When a freestanding anatase (I41/amd) TiO2 (101) slab with 6 cation layers (unpassivated slab, 2×1 in-plane supercell, 1 Al in place of Ti and 1 H interstitial per 39 Å², dopants in the second cation plane) is calculated with one-shot HSE06 on r2SCAN+rVV10 orbitals and geometries (remark: not checked against measurements; one-shot gaps come out too wide in this compound; the k-mesh can miss a band edge), the dopant-side electron affinity is 4.09 eV, the electron affinity of the far surface is 4.22 eV and the calculated VBM–CBM gap (counting any surface states) is 4.17 eV.